Formula & Case & Method & Remark & Result \\
\hline
a-ZrO$_2$/a-SiO$_2$ interface with a nearby oxygen vacancy & 5.7 Å into the amorphous ZrO2 from interface 2, at a site bonded to 3 Zr & hybrid DFT (HSE06) & one site in one model; this method missed its lab check & A$_{iso}$(91Zr) of the atom with the highest spin population, q = -1 -64.4 MHz \\
H_i near the interfaces of the ZrO$_2$/SiO$_2$/Si(001) stack & 0.7 Å into the amorphous SiO2 from interface 2, the first interface of SiO2 with ZrO2, bonded to 1 O at charge +1, bonded to 2 Zr at charge -1 & hybrid DFT (HSE06) & one site in one model; the H stays a proton, with its electrons on the stack's own atoms; this method missed its lab check & A$_{iso}$(91Zr) of the atom with the highest spin population, q = 0 -142.8 MHz \\